Calculated properties

According to DFT-r2SCAN, Hf2MnSe4 [C2/m, monoclinic] has a mean distance from the Se site to its first shell of neighbours of 2.686 Å.